DFT results

Calculations on the (11-20) surface of MgHg2Zn2Te5 [R3m] (4.5 Å film) with HSE06 hybrid DFT yield a mean nearest-neighbour (NN) spacing of 2.652 Å, an extent of the slab's atomic coordinates along the surface normal of 2.940 Å and a shortest interatomic contact of 2.583 Å. With r2SCAN+D3(BJ), we obtain for a 2D sheet of ZnRe2O8 [P-3m1, trigonal] (2 layers) a mean nearest-neighbour (NN) spacing of 1.760 Å. Calculations on the (001) surface of MgZnSi2O6 [C2/c] (5.0 Å film) with HSE06 hybrid DFT yield a mean nearest-neighbour (NN) spacing of 1.692 Å, an extent of the slab's atomic coordinates along the surface normal of 3.737 Å and a shortest interatomic contact of 1.587 Å. Calculations on the (1 0 0) face of Pt4In [I4/m, tetragonal] (12.5 Å film) with r2SCAN meta-GGA yield a mean nearest-neighbour (NN) spacing of 2.713 Å, an extent of the slab's atomic coordinates along the surface normal of 11.37 Å and a shortest interatomic contact of 2.641 Å. With HSE06 hybrid DFT, we obtain for the (0 1 0) face of KCNSe [P21/c, monoclinic] (7.5 Å film) a mean nearest-neighbour (NN) spacing of 1.740 Å, an extent of the slab's atomic coordinates along the surface normal of 7.090 Å and a shortest interatomic contact of 1.165 Å. Calculations on the (001) surface of HfTa5Mo6 [Immm] (20.4 Å film) with r2SCAN meta-GGA yield a mean nearest-neighbour (NN) spacing of 2.760 Å, an extent of the slab's atomic coordinates along the surface normal of 18.29 Å and a shortest interatomic contact of 2.703 Å. Calculations on the (010) surface of Ru4Ni [Immm] (3.7 Å film) with r2SCAN meta-GGA yield a mean nearest-neighbour (NN) spacing of 2.468 Å, an extent of the slab's atomic coordinates along the surface normal of 1.712 Å and a shortest interatomic contact of 2.462 Å. Calculations on the (1 0 0) face of TaFeSi [Pnma, orthorhombic] (6.1 Å film) with r2SCAN meta-GGA yield a mean nearest-neighbour (NN) spacing of 2.418 Å, an extent of the slab's atomic coordinates along the surface normal of 5.931 Å and a shortest interatomic contact of 2.286 Å. With r2SCAN meta-GGA, we obtain for the (11-20) face of LiRuO3 [R-3c, rhombohedral] (5.1 Å film) a mean nearest-neighbour (NN) spacing of 1.855 Å, an extent of the slab's atomic coordinates along the surface normal of 4.401 Å and a shortest interatomic contact of 1.766 Å. Calculations on a (10-10)-oriented slab of Pd2Te3 (about 11 Å thick, with Se for the outermost Te) with DFT (PBEsol) yield a mean nearest-neighbour (NN) spacing of 2.631 Å, an out-of-plane distance between the outermost atoms of 8.887 Å and a nearest-neighbour separation between a substitutional atom and the host film of 2.557 Å. With r2SCAN meta-GGA, we obtain for the (10-10) face of Ti3Co2Au3 [P-62m, hexagonal] (11.8 Å film) a mean nearest-neighbour (NN) spacing of 2.507 Å, an extent of the slab's atomic coordinates along the surface normal of 10.30 Å and a shortest interatomic contact of 2.323 Å. Calculations on the (100) surface of RuRh3 [I4/mmm] (3.8 Å film) with r2SCAN meta-GGA yield a mean nearest-neighbour (NN) spacing of 2.533 Å, an extent of the slab's atomic coordinates along the surface normal of 2.152 Å and a shortest interatomic contact of 2.507 Å.